First-principles data

PBEsol run on Si self-diffusion along the Σ19 (331)[1-10] symmetric tilt grain boundary in diamond-cubic Si, defect charge 0 (remark: not checked against measurements) finished: migration barrier of the Si self-interstitial (along [11-6]) = 1.31 eV